With HSE06, we obtain for rock-salt GaTe [Fm-3m] (+0.5% uniaxial strain along [110]) a density of states N(E) averaged over approximately E_F ± 0.2 eV of 0.388 states/eV per atom and a Fermi-surface average of v_F of 11.62 10⁵ m/s.